Calculated properties

r²SCAN predicts that barium perrhenate (BaRe2O8) (space group #82) has a density of 5.22 g/cm³, an energy above competing phases of 22 meV/atom and a cohesive energy of 5.81 eV/atom. In the lab, BaRe2O8 (phase not stated) shows a density of 5.91 g/cm³. r2SCAN+U predicts that the (11-20) MnMgNa2F6 surface (space group #146) has a surface energy of 0.68 J/m2. HSE06 gives SrY4Ge3Si2O17 (space group P21/m) a net magnetic moment of 0.00 μB/atom. G0W0 with spin-orbit coupling predicts that CdNa4P2 (space group #31) has a calculated band gap of 0.92 eV.